Computed values

Calculations on Sc2SbSe (space group No. 166) with WC yield a heat of formation of -1.34 eV per atom. With PET-OMAD-S (machine-learned potential), we obtain for MgBi2 (space group No. 98) a heat of formation of -0.04 eV per atom. Calculations on Sc2Al3 (space group No. 83) with optB88-vdW yield a heat of formation of -0.46 eV per atom. Calculations on Pt3TeS2Se3 (space group Cm) with r2SCAN+rVV10 yield a heat of formation of -0.44 eV per atom. Calculations on V2MoCu (space group Fm-3m) with DFT-r2SCAN yield a heat of formation of 0.10 eV per atom. With DFT-PBEsol, we obtain for BaPt4Zn (space group F-43m) a heat of formation of -0.39 eV per atom. With DFT-PBEsol, we obtain for Tl2Sn2S3 (space group No. 12) a heat of formation of -0.42 eV per atom. With optB88-vdW, we obtain for MgNbPt2 (space group P4/mmm) a heat of formation of -0.80 eV per atom.